{"formula": "bare In0.5Ga0.5As(110)", "case": "etch step *AsH + HBr(g) → Br (on 1 In) + *AsH-H (HBr splitting its H-Br bond; once the site has reacted with 1 HBr), 1.46 nm² cell", "xc": "r²SCAN+rVV10", "remark": "the alloy is an ordered stand-in", "length of the new As-H bond in the product [Å]": 1.50}